Computed values

SCAN gives Ba2MgAl3Ge4 (space group P-4m2) a DOS within ~0.4 eV of EF of 0.271 states/eV per atom.

r2SCAN meta-GGA predicts that P on the N site in GaZnNO (space group Pca2₁) (1-in-8 replacement) has a substitution energy E_sub of 1.7 eV.

r2SCAN+SOC predicts that Re on the Ir site in L10 IrNb (1-in-16 replacement) has a DOS within ~0.4 eV of EF of 0.852 states/eV per atom.

r2SCAN meta-GGA predicts that the (110) surface of GaCuLaCa (space group F4̄3m) (5.1 Å thick) has a WF of 3.0 eV.

PET-OMat-S (machine-learned potential) gives AgCo₂Ir (space group R3̄m) a ΔEf of 0.2 eV/atom.

DFT (PBEsol) predicts that the (112̄0) surface of Ni₅Fe₂ (space group R3̄m) (6.1 Å thick) has a DOS within ~0.2 eV of EF of 1.295 states/eV per atom, a near-EF spin polarization of -76.48 % and a max. atomic spin moment ms of 2.986 μB.

r2SCAN meta-GGA predicts that Bi on the Se site (site 2 of 3) in Sn₂Pb₂SSe₃ (space group P4mm) (1-in-12 replacement) has a unit-cell edge length a of 4.283 Å, a c-axis length of 12.34 Å, a ⟨d⟩ from the doped site to its 6 NNs of 3.127 Å and a relative change in volume per atom of 1.094 %.

r2SCAN+SOC gives a neutral vacancy on the Y sublattice (11-fold site) in AlGa₂Y₆ (space group P6̄2m) (supercell of 27 atoms) a DOS within ~0.4 eV of EF of 1.035 states/eV per atom.

HSE06 hybrid DFT predicts that the (010) surface of Y₆As₅Bi (space group C2/m) (12.4 Å thick) (remark: doubtful: it includes the strain energy of another functional's geometry) has a surface energy of 1.5 J/m2.

DFT (PBEsol) gives a (010) film of IrRhAl4 (about 7 Å thick (on the ordered crystal's own axes), with Co for the outermost Al) a mean distance to the closest neighbouring atom of 2.417 Å, a vertical height h between the lowest and highest atoms of 5.081 Å and a distance from a substituted site to the nearest host atom in the film of 2.400 Å.

DFT (PBEsol) gives the (100) surface of PdK₂S₂ (space group Pbam) (13.6 Å thick) a calculated E_gap of 0.4 eV.

r2SCAN meta-GGA gives the (100) surface of CrNa₂KO₄ (space group I4̄2m) (14.4 Å thick) a mean distance to the closest neighbouring atom of 1.964 Å, a slab thickness between the outermost nuclei of 13.33 Å and a closest atom–atom distance of 1.662 Å.